Within DFT (PBEsol), Ca$_{3}$PBr$_{2}$Cl (No. 123) is found to have a theoretical band gap of 1.5 eV.